Simulation summary

4H-Ge (P63/mmc), +2.4% biaxial strain in the (0001) plane by PET-OMat-S (machine-learned potential) (remark: without LO-TO splitting) -> ω_max(Γ) 268 cm^-1 [experiment: unstrained Ge (diamond, Fd-3m): highest zone-centre phonon 300.7 cm⁻¹ (single crystal, 298 K, Raman scattering)]